Within DFT (LDA), layered hexagonal (held flat) ZnO with In on 12.5% of the cation sites and compensating vacancies on 6.25% of the cation sites (stress-free, one quasi-random Zn39In6O48 cell) (remark: not checked against measurements) is found to have a relative energy with respect to the wurtzite phase of 65.2 meV per formula unit. Within DFT-r2SCAN, Mg+Zr co-substituted rocksalt Al0.75Sc0.25N (cation-site fractions: 8.33% Mg, 8.33% Zr) (zero external stress, random alloy modelled by one Al28Sc12Zr4Mg4N48 SQS) (remark: the same calculation in r2SCAN+rVV10 missed its lab check) is found to have a relative energy with respect to the wurtzite phase of 104.9 meV per formula unit.